Computed values

low-density a-InGaZnO4 (ρ = 4.75 g/cm³), Zn atom (bonded to 4 O; to 3 O without the defect; 3.87 Å from the defect) at an O vacancy (charge +2; the missing O was bonded to 3 In; nearest metals In at 2.3 Å, In at 2.5 Å, In at 2.7 Å, Ga at 3.2 Å and Ga at 3.6 Å) by DFT (r2SCAN) (remark: not checked against measurements; a learned potential made the glass; without the cell's charged background, about 0.2 eV higher per unit of positive charge; with the core hole its sign may differ) → initial-state Zn 1s core-level binding energy shift relative to the Zn average in the defect-free film 0.78 eV, initial-state contribution to the Zn 1s binding energy shift, referenced to the same atom with no defect present 0.50 eV